Calculated properties

RPBE run on Nb solute atom at the [001] symmetric tilt Σ5 (210) grain boundary in face-centred cubic Ir, area per solute atom of 0.83 nm² (remark: the same calculation in r2SCAN missed its lab check) finished: segregation energy at the most stable site, relative to a substitutional site in bulk Ir (negative = favorable segregation) = -0.19 eV